Computed values

Task: estimate the DLPNO-CCSD(T)/CBS//B3LYP-D4 plus ωB97M-V/SMD solvation result for the aqueous reaction in which a water molecule, assisted by HF, cleaves the Si-Cl bond of SiCl₂(OH)-Cl (extra explicit waters: 3, etchant: 1 M, mechanism: associative) (remark: this method missed its lab check; the change with temperature is unreliable).
Answer: base-10 logarithm of the per-bond Eyring rate in s⁻¹ at 80 °C and an etchant concentration of 1 mol L⁻¹ 2.7

Task: estimate the DD-r²SCAN result for an interstitial Pt atom in 4H-SiC (net magnetization 0 μB (q = 0), 1 μB (q = -1)) (remark: such values missed their lab check).
Answer: vertical optical transition energy for electron ionization at q = -1 1.38 eV and vertical emission energy for radiative capture of a hole by the defect in charge state -1 2.12 eV

Q: What does transition-state theory on RPBE//r²SCAN+rVV10 give for the ligand transfer F* + SiCl4 → Cl* + SiFCl3, which hands Cl to a top Al atom (originally bonded to 3 O and 3 F) on fluorinated α-Al₂O₃(0001) with 15.3×10¹⁴ F/cm² (surface area of 1.37 nm² per cell) (remark: r2SCAN+rVV10 missed its lab check on barriers; a higher saddle may lie on the way; a surface atom is also pulled from its site)?
A: The log10 of the rate in s⁻¹ at which a free site reacts over the barrier with the gas at 1 Torr, 150 °C is -31.4, the log10 of the rate in s⁻¹ at which a free site reacts over the barrier with the gas at 1 Torr, 250 °C is -25.0 and the log10 of the rate in s⁻¹ at which a free site reacts over the barrier with the gas at 1 Torr, 350 °C is -20.7.

Task: estimate the B2GP-PLYP-D3(BJ)//ωB97X-D3(BJ) result for gaseous PtF4 (name: platinum tetrafluoride) (remark: the singlet is spin-contaminated, so the true gap is probably about twice this).
Answer: E_el(S = 0) − E_el(S = 1) 0.32 eV